Computed values

Calculations on RhCl(CO) + H2S → RhH(SH)Cl(CO) (gas phase, oxidative addition) with ωB97X-D3(BJ) yield a Hirshfeld charge at the Rh center of the product of 0.35 e.